DFT results

[r²SCAN + T-matrix and Boltzmann transport] 4H-carborundum, La_C, 4H stacking, hexagonal C position, Q = -1, La relaxed off-centre, free-carrier scattering not included, orientation-averaged (remark: this method missed its lab check on dopants that give free carriers; the defect's scattering is probably a little low; rough, as it's largely extrapolated to long waves): phonon thermal conductivity at 300 K and a defect density of 1 × 10²¹ cm⁻³ = 36.0 W/(m·K)